{"compound": "hexagonal H1 S1 Sc1", "space_group": "P-6m2", "method": "LDA", "volume [Å³ per atom]": 11.6}
{"compound": "Rb4RuO4", "space_group": "C2/m", "method": "r²SCAN+rVV10", "electron effective mass [electron masses]": 3.84}
{"compound": "K2SnTeO6", "space_group": "R3", "method": "GGA-PBEsol", "volume [Å³ per atom]": 15.5}
{"compound": "rhombohedral Hf1 O6 Sn1 Zn2", "space_group": "R3", "method": "GGA-PBEsol", "remark": "doubtful", "hole mass (harmonic mean over directions) [m_e]": 2.110}